Crystal, Space group, Case, Functional, Cell volume per atom [Å3/atom]
ordered Mg0.5Cd0.5S, "R-3m, no. 166", -1.5% biaxial strain in the (0001) plane, PET-OMat-S (machine-learned potential), 19
HfZrO4, I-4m2, -, r2SCAN, 14